Calculated properties

gas-phase reaction Al(CH3CH(CH2)CH3)2(acac) → Al(CH3CH(CH2)CH3)(acac)(CH3) + CH3CHCH2, acac: acetylacetonate
functional: ωB97M(2)//PBE0-D3(BJ)
remark: the same calculation in ωB97M-V missed its lab check on main-group barriers
activation enthalpy at 298 K (one step): 249.4 kJ/mol

aqueous cleavage of the Zn-O bond of Zn(OH)(H2O)2-OZn(OH)(H2O)2 (a cluster model of an oxide of In, Ga, Zn or Sn, such as IGZO or ITO) by H2O2 (keeping its O-O bond), 3 additional explicit water molecules, 1 M etchant, pathway in which the metal first binds the incoming group
functional: LC-ωPBE-D3(BJ)/SMD//B3LYP-D4
remark: this method missed its lab check; the change with temperature is unreliable; the metal has fewer neighbors than in many solids, so may react far more easily than its film; the metal may hold too few waters; ωB97M-V's barriers on metals are below measured ones; forms with a further bridge, which can be much lower, were left out
log10 of the Eyring rate per bond in s⁻¹ (80 °C, 1 mol/L of etchant): 7.3

α-cristobalite SiO₂(101) (4.9 single silanols per nm²) with adsorbed ZrCl₄, molecularly adsorbed at 0.61 per nm²
functional: r2SCAN+rVV10
deformation energy of the surface: 0.53 eV
deformation energy of the adsorbate: 1.00 eV
interaction energy of the deformed adsorbate and surface: -2.60 eV
nonlocal dispersion term of the adsorption energy: -0.38 eV
zero-point energy change on adsorption: 0.03 eV
highest harmonic wavenumber of the adsorbate: 398 cm-1

gas-phase dissociation InCpMe⁻ (rearranged) → InMe⁻ + Cp
functional: ωB97M-V//ωB97X-D3(BJ)
remark: not checked against measurements
dissociation energy at 0 K: 2.86 eV

La on Ru's site in a stack of amorphous HfO2 between Ru(0001) electrodes, mixed Hf/Ru site (1 Hf, 9 Ru), 1.0 Å from the electrode's outermost plane at interface 1, 10.5×10¹³ cm⁻²
functional: DFT-r2SCAN
remark: one site in one model; the defect moves or rebonds away from this site
length of the La atom's shortest bond, to O: 2.46 Å
Bader charge of the La atom: 1.46 e

low-density amorphous InGaZnO₄ (4.75 g/cm³), O atom (bonded to 1 Ga and 2 Zn at 1.80 to 1.97 Å), quenched, defect-free, sample ID 4
functional: r2SCAN with semicore states
remark: such values missed their lab check; a learned potential made the glass
quadrupole coupling C_Q of ¹⁷O: 4.65 MHz

hydroxylated (0001) face of hexagonal-phase La₂O₃ in a rearranged configuration with OH, after exchanging 2.5 OH per square nanometer for bromine, cell area 1.20 nm²
functional: r2SCAN+rVV10
remark: a rebuilt layer, which a real surface needn't reach
mean Bader charge (added Br bonded to 3 La): -0.76 e
mean Br-La bond length (added Br bonded to 3 La): 3.248 Å

reaction CuI* + SiH3* → Cu* + SiH3I* on Cu(111)
functional: harmonic transition-state theory on RPBE//rev-vdW-DF2
log10 of the forward rate constant in s⁻¹ (200 °C, per site at unit coverages): 0.2
log10 of the forward rate constant in s⁻¹ (300 °C, per site at unit coverages): 2.3
log10 of the forward rate constant in s⁻¹ (400 °C, per site at unit coverages): 3.7
log10 of the backward rate constant in s⁻¹ (300 °C, per site at unit coverages): 11.6

dissociative electron capture by SiH to give Si + H⁻ in the gas phase
functional: CCSD(T)//ωB97X-D3(BJ)
remark: not checked against measurements
thermochemical threshold energy at 0 K: 2.33 eV

amorphous phase of AlN, one Ne atom, at the bottleneck of one cell, in a ring of 4 Al and 4 N atoms, centered 1.24 Å from the nearest atom of the unperturbed glass, shortest contact Ne–Al 1.94 Å
functional: PBE0-D3(BJ) on r2SCAN+rVV10 geometries
remark: not checked against measurements; a learned potential made the glass; bonds of the glass change
barrier to permeation (highest point of the easiest path through the glass, relative to the free gas): 4.12 eV
barrier to diffusion (highest point of the easiest path through the glass, relative to the lowest site): 3.62 eV

gaseous TiOCl, name: chlorooxotitanium
functional: ωB97X-D3(BJ)
Ti-O distance: 1.608 Å
Ti-Cl distance: 2.305 Å
Cl-Ti-O angle: 137 degrees

monoclinic arsenic triselenide, C_Se, Wyckoff position 4e, coordinated by 2 As at 2.41 Å on average
functional: DFT-HSE06
distance from the C atom to its nearest neighbour, Se (charge 0): 1.95 Å
displacement of the C atom from the lattice site (charge 0): 2.00 Å
distance from the C atom to its nearest neighbour, As (charge -2): 1.88 Å
displacement of the C atom from the lattice site (charge -2): 1.20 Å

CuAu-I ordered As2GaIn, Tc substitutional on Ga, M_tot = 1 μ_B at q = +1, M_tot = 0 μ_B at q = 0
functional: HISS
remark: such values missed their lab check
relaxation energy (charge +1, from the geometry of charge 0): 0.08 eV
Huang Rhys factor (charge +1, from the geometry of charge 0): 4.1
effective phonon energy (charge +1, along the +1/0 configuration coordinate): 19 meV
relaxation energy (charge 0, from the geometry of charge +1): 0.09 eV
Huang Rhys factor (charge 0, from the geometry of charge +1): 4.0
effective phonon energy (charge 0, along the +1/0 configuration coordinate): 20 meV

H-covered Si(001)-2×1, band of the Si-H stretch of SiH bonded to three Si (2 modes per cell) at the reacting site after the step H* + H* → H2(g) (with one atom from each of two neighbouring top atoms that aren't dimerised (SiH-H and SiH-H); each site atom also has an outer H), 2.4 nm² cell
functional: DFT-PBEsol
remark: the product may have lower forms
mean length of the stretching bonds: 1.506 Å

H loss from C₂H₂* to give CHC* and H* on the Al-terminated (001) facet of θ-CuAl₂ already covered by 13.7 O adatoms per nm², A = 1.46 nm²
functional: optB88-vdW//rev-vdW-DF2
remark: the same calculation in rev-vdW-DF2 missed its lab check on clean surfaces' barriers; the surface itself rearranges; the layer rearranges into a lower form than its reference; the layer has a lower arrangement that the search missed; counts from the reactant's rearranged layer; may include a further rebuilding of the surface
reverse activation barrier from the separately adsorbed products: 2.36 eV

gaseous Cr(CO)4, name: tetracarbonylchromium
functional: r2SCAN-D4//ωB97X-D3(BJ)
remark: a ground state's spin is unsure
adiabatic ionization energy: 7.69 eV